compound	space group	system	theory	remark	net spin moment of the cell [μB]	largest spin moment on one atom [μB]
NiZrF6	Fm-3m, No. 225	substitutional aluminum impurity at the nickel site, 1/4 substitution	PBEsol+U	-	5	1.590
MgZn3O4	P3m1, No. 156	neutral zinc vacancy defect (site 6 of 6), 48-atom supercell	vdW-DF	doubtful: the moment doesn't fit the electron count, so bands are partly filled on this k-mesh	1.732	0.412
Al4BAs5	Cm, No. 8	neutral arsenic vacancy defect (site 2 of 5), 30-atom supercell	GGA-PBE	doubtful	0.124	0.011
paraelectric SbSI	-	substitutional silicon impurity at the antimony site, 1/8 substitution	rev-vdW-DF2	-	0.999	0.228
MnZn2Te3	Cm	Cl substituting for Te (next to 2 Mn and 2 Zn), 1 in 18	GGA-PBE	doubtful	0.009	4.104
α-CaAlF5	-	neutral fluorine vacancy defect (site 1 of 3), 28-atom supercell	GGA-PBE	-	1	0.057
NbVO5	Cc, No. 9	neutral vanadium vacancy defect, 28-atom supercell	rev-vdW-DF2	-	4.999	1.172
HfZrSe4	P-3m1, No. 164	substitutional bromine impurity at the selenium site (next to 3 Zr), 25% Br-doped, under +1.5% (0001) epitaxial strain	rev-vdW-DF2	doubtful	0.364	0.166
InAlN2	P3m1, No. 156	neutral nitrogen vacancy defect (next to 1 Al and 3 In), 36-atom supercell	optB88-vdW	doubtful	0.398	0.021
B-Ta2O5	-	neutral oxygen vacancy defect (site 2 of 3), 28-atom supercell	GGA-PBEsol	doubtful	0.286	0.076
GaAlN2	Pmc21	neutral H interstitial, 32-atom cell	PBE+D3(BJ)	-	0.999	0.275
SnPtS2Se2	P3m1, No. 156	substitutional antimony impurity at the sulfur site (site 2 of 2), 1/8 substitution	HSEsol	doubtful	0.500	0.056
SnSSe	P2/m	P substituting for Se, 1 in 8	PBE+D3	-	0.999	0.244
Hf3Zr2S3Se7	P3m1	neutral Zr vacancy (site 1 of 2), 45-atom cell	LDA	doubtful: the moment doesn't fit the electron count, so bands are partly filled on this k-mesh	1.057	0.165
MgSnO2	Pm, No. 6	substitutional indium impurity at the tin site (site 2 of 3), 1/6 substitution	rev-vdW-DF2	doubtful: the moment doesn't fit the electron count, so bands are partly filled on this k-mesh	0.714	0.150
GaN	-	substitutional cadmium impurity at the gallium site, 1/18 substitution	GGA-PBEsol	doubtful: the moment doesn't fit the electron count, so bands are partly filled on this k-mesh	0.772	0.106
zinc-blende AlP	F-43m, No. 216	substitutional tellurium impurity at the phosphorus site, 1/16 substitution	HSE	doubtful	0.250	0.002
fluorite CaF2	-	neutral fluorine self-interstitial, 24-atom supercell	GGA-PBEsol	-	1	0.464
Zr2PdNiSn2	R3m, No. 160	neutral palladium antisite on the zirconium site (10-fold site), 24-atom supercell	GGA-PBE	doubtful	0.439	0.047
rock-salt PbTe	Fm-3m	Sb substituting for Pb, 25% Sb	r²SCAN	doubtful	0.156	0.058
BaNCSCl	P21/m	neutral C-on-N antisite, 30-atom cell	GGA-PBEsol	-	1	0.198
ZrGeO4	F222, No. 22	substitutional phosphorus impurity at the oxygen site (5-fold site), 5% P-doped, at a (110) biaxial strain of +1.5% (ordered structure's axes)	LDA	-	1	0.095
MgBe3O4	Cm, No. 8	neutral beryllium vacancy defect (site 3 of 3), 32-atom supercell	LDA	-	1.999	0.343
MnNiTi2O6	R3, No. 146	neutral manganese vacancy defect, 40-atom supercell	r2SCAN+rVV10	-	5	3.826